Calculated properties

Al4Cr2O9 (P-3c1), (0001) surface, ending in Al over 3 O, from the bulk band edges by r2SCAN+U => ionization potential (IP) 5.98 eV
Mn(CO3)2 (R-3) by r2SCAN+U+rVV10 => Mn magnetic moment 2.72 μB
aluminum(III) oxide (Al2O3) (Pbcn), interstitial Al (Al_i), in the growth environment that most promotes this defect by r2SCAN with HSE06 band edges (remark: further charges may be stable) => E_form (EF at midgap) 4.53 eV
Ca2Cu6P5 (I4/mmm) by r2SCAN => distance between nearest phosphorus atoms 2.25 Å, dNN(Cu–P) 2.36 Å, dNN(Ca–P) 3.01 Å
ordered CdSe0.2S0.8 (R3m), Se-on-S antisite defect (Se_S), Wyckoff 3a (0, 0, 0.25), at the chemical potential limit that most favors the defect by r2SCAN+rVV10 with HSE06 band edges => E_form (EF at midgap) 0.03 eV
ordered MgSe0.5S0.5 (10-11) (R-3m), outermost layer half a layer of S, subsurface Mg by r2SCAN => tensile surface stress τ averaged over in-plane directions 0.0 N/m
Bi2O2Te0.375Se0.625 (I4/mmm), random-alloy phase by HSE06 => calculated bandgap energy 0.85 eV
Dy2ZnS4 (Pnma), Sm incorporated on the Dy sublattice (Sm_Dy), Wyckoff position 4c at (0.23, 0.25, 0.49), growth conditions giving the defect its lowest formation energy by r2SCAN with HSE06 band edges => E_form (EF at midgap) 0.13 eV